First-principles data

According to DFT (r2SCAN), diffusion of the pair of substitutional S and a vacancy on Al sites along the (101)[010] symmetric tilt grain boundary in θ-CuAl2 (remark: not checked against measurements; a path might leave an antisite behind; a lower structure of the clean boundary exists) has a migration barrier (along [010]) of 1.15 eV, a migration barrier (along [-101]) of 1.15 eV, a migration barrier in the easiest direction minus the bulk's of 0.25 eV and a migration barrier in the easiest direction minus the bulk's, plus the segregation energy of -0.28 eV.
At the DFT (r2SCAN) level, Ag migration by the interstitial mechanism in TaN (space group P-62m) (remark: not checked against measurements) shows a migration barrier (within the (001) plane) of 2.96 eV, a migration barrier (in all three dimensions) of 3.00 eV, an energy of the true interstitial above the lowest form, where it takes a host atom's site of 0.63 eV and a migration barrier as a true interstitial, never resting on a host atom's site of 2.33 eV.